According to DFT (r2SCAN), ScZrInB₃ [P3̄m1] has a heat of formation of -0.74 eV atom⁻¹.

At the DFT (r2SCAN) level, Mg₉Ge₂S₈ [R3m] shows a heat of formation of -1.37 eV atom⁻¹.

At the DFT (r2SCAN) level, Ta₂NbCdP₂S₂ [Pmn2₁] shows a heat of formation of -0.99 eV atom⁻¹.

At the hybrid DFT (HSE06) level, LuZnGaO₄ [P4₁22] shows a heat of formation of -2.38 eV atom⁻¹.

At the r2SCAN+rVV10 level, HgCd2F6 [Immm] shows a heat of formation of -2.24 eV atom⁻¹.

According to r2SCAN+rVV10, CaY5Si6Te18 [P1] has a heat of formation of -0.86 eV atom⁻¹.

According to r2SCAN+U, MgFeO₂ [Pmma] has a heat of formation of -2.23 eV atom⁻¹.

At the DFT (r2SCAN) level, CsBa₃Ge₄ [Pmmn] shows a heat of formation of -0.57 eV atom⁻¹.

According to r2SCAN+rVV10, NaSr₂Zr₂Zn₈ [R3m] has a heat of formation of -0.26 eV atom⁻¹.

At the hybrid DFT (HSE06) level, Sr₄AgAsSeS₂ [P6₃/mmc] shows a heat of formation of -1.81 eV atom⁻¹.

At the hybrid DFT (HSE06) level, TlScO2 [R-3m] shows a heat of formation of -2.39 eV atom⁻¹.

At the optB86b-vdW level, In₅O₅(OH)Cl₄ [P2₁/m] shows a heat of formation of -1.50 eV atom⁻¹.

According to DFT (r2SCAN), Cs₃InTa₂F₁₄ [P2₁/m] has a heat of formation of -3.31 eV atom⁻¹.

At the DFT (r2SCAN) level, LaNbO4 [I41/a] shows a heat of formation of -3.44 eV atom⁻¹.

According to hybrid DFT (HSE06), MgHfN₂ [Fd3̄m] (no spin) has a heat of formation of -1.52 eV atom⁻¹.

According to r2SCAN+rVV10, Sc₅Te₄Se₄ [P2/m] has a heat of formation of -1.55 eV atom⁻¹.

According to r2SCAN+rVV10, TlAlF6 [R-3] has a heat of formation of -2.95 eV atom⁻¹.

At the r2SCAN+rVV10 level, Ac₃Pb₄ [Cmcm] shows a heat of formation of -0.72 eV atom⁻¹.

According to r2SCAN+rVV10, Lu₃BiS₆ [C2/m] has a heat of formation of -1.76 eV atom⁻¹.

At the DFT (r2SCAN) level, LaPrF₆ [P321] shows a heat of formation of -4.47 eV atom⁻¹.

According to DFT (PBEsol), Mn2InN [P63/mmc] has a heat of formation of -0.20 eV atom⁻¹.

According to r2SCAN+rVV10, beryllium difluoride [C2/m] has a heat of formation of -3.50 eV atom⁻¹. In experiments on BeF2 (quartz type, P3121), the formation enthalpy is -1026.8 kJ/mol, or -3.5474 eV/atom (298 K).

At the hybrid DFT (HSE06) level, LiAgZnGeS₄ [Pc] shows a heat of formation of -0.76 eV atom⁻¹.

At the vdW-DF3-opt2 level, Sn₃Ta₂S₄ [R3̄m] shows a heat of formation of -0.82 eV atom⁻¹.